Calculated properties

LAK on r²SCAN geometries predicts that an O atom (bonded to 1 Ga and 2 Zn; 3.18 Å from the defect) at an O vacancy holding one H (charge +1; as H on metal; the missing O was bonded to 3 In and 1 Zn; nearest metals Zn at 1.8 Å, In at 2.2 Å, In at 2.3 Å, In at 2.5 Å and Zn at 3.0 Å) in glassy InGaZnO₄ (remark: such values missed their lab check; a learned potential made the glass) has a ¹⁷O quadrupolar coupling constant C_Q of 3.04 MHz.